Within HSE06, silver substituting for copper (Ag_{Cu}) in 2H-copper(I) aluminate (P6₃/mmc, hexagonal) (site fraction 1/8) (remark: doubtful: it includes the strain energy of another functional's geometry) is found to have a substitution energy of 0.84 eV.

Within GGA-PBEsol, tin substituting for magnesium (Sn_{Mg}) in MgMnP (P4/nmm, tetragonal) (site fraction 1/8) is found to have a substitution energy of 1.36 eV.

Within HSE06, Ge substituting for Al (site 1 of 3) in RuCu4Al10 (I4/mmm) (1 in 20) is found to have a substitution energy of 0.35 eV.

P substituting for B (next to 1 B and 2 C) in YB2C (Pbam) (1 in 16) was studied in GGA-PBEsol, where its substitution energy equals 1.25 eV.

Cu substituting for W in scheelite SrWO4 (I41/a) (1 in 8) was studied in r²SCAN, where its substitution energy equals 12.92 eV.

Chlorine substituting for oxygen (Cl_{O}) (site 1 of 4) in α-copper(II) pyroarsenate (site fraction 1/28) was studied in r²SCAN (remark: not the ground state), where its substitution energy equals 2.60 eV.

Within r²SCAN, Cl substituting for S (site 1 of 3) in Sr2Hf3S8 (C2/m) (1 in 16) is found to have a substitution energy of 0.45 eV.

Within MS0, B substituting for N in Zr2InN (P63/mmc) (1 in 8) (remark: doubtful: it includes the strain energy of another functional's geometry) is found to have a substitution energy of 1.94 eV.

Nickel substituting for palladium (Ni_{Pd}) in antiperovskite Co₃PdN (site fraction 1/8) was studied in r²SCAN, where its substitution energy equals 0.42 eV.

Hf substituting for Y in YNi2Zn3 (P6/mmm) (1 in 6) was studied in HSE06, where its substitution energy equals 0.83 eV.

Within r²SCAN+rVV10, tin substituting for indium (Sn_{In}) (9-fold site) in La₅In₃O (Fmmm, orthorhombic) (site fraction 1/12) is found to have a substitution energy of -0.78 eV.

Zn substituting for Bi in tetragonal scheelite BiVO4 (I41/a) (1 in 4) was studied in r²SCAN+D3(BJ), where its substitution energy equals 2.37 eV.

Nb substituting for Ti in Ti2Ir6B (Fm-3m) (1 in 8) was studied in LDA (remark: doubtful: it includes the strain energy of another functional's geometry), where its substitution energy equals 0.82 eV.

Silicon substituting for gallium (Si_{Ga}) (4-fold site) in Ca₂TaIr₄Ga₃ (C222, orthorhombic) (site fraction 1/9) was studied in GGA-PBEsol (remark: doubtful: it relaxed to a cell whose proportions differ from the given one's by over 8%), where its substitution energy equals -0.72 eV.

Within SOGGA, Au substituting for Ni in RuPt2NiAl4 (I4/mmm) (1 in 4) is found to have a substitution energy of 0.74 eV.

Indium substituting for germanium (In_{Ge}) (site 3 of 3) in Ca₂NbPt₃Ge₄ (C222, orthorhombic) (site fraction 1/12) was studied in PET-OMat-S (machine-learned potential), where its substitution energy equals 1.25 eV.

Within HSE06, zinc substituting for cadmium (Zn_{Cd}) in tetrapotassium cadmium hexachloride (R3̄c, rhombohedral) (site fraction 1/4) (remark: doubtful: it includes the strain energy of another functional's geometry) is found to have a substitution energy of 0.05 eV.

Arsenic substituting for tellurium (As_{Te}) in Cu₃VS₃Te (R3m, rhombohedral) (site fraction 1/4) was studied in PET-MAD-S 1.6 (machine-learned potential), where its substitution energy equals 0.71 eV.

Gallium substituting for lead (Ga_{Pb}) (site 2 of 7) in Pb₇S₃Se₃Te (P1, triclinic) (site fraction 1/14) was studied in LDA, where its substitution energy equals 0.78 eV.

Titanium substituting for iron (Ti_{Fe}) (12-fold site) in epsilon-Fe₅Al₈ (site fraction 1/10) was studied in HSE06, where its substitution energy equals -1.06 eV.

Within r²SCAN+D3(BJ), zirconium substituting for tantalum (Zr_{Ta}) in ordered Ta₀.₅Nb₀.₅MoC (P3m1, trigonal) (site fraction 1/4) is found to have a substitution energy of -0.05 eV.

Within GGA-PBEsol, yttrium substituting for palladium (Y_{Pd}) in L12 PdCu₃ (site fraction 1/8) is found to have a substitution energy of 0.68 eV.

Sulfur substituting for chlorine (S_{Cl}) (site 2 of 2) in KLaIn₂Cl₆ (R3, rhombohedral) (site fraction 1/18) was studied in PET-OMat-S (machine-learned potential), where its substitution energy equals 2.27 eV.

P substituting for C (next to 3 Ge and 1 Si) in Ge3SiC (Cm) (1 in 6) was studied in GGA-PBEsol, where its substitution energy equals -1.41 eV.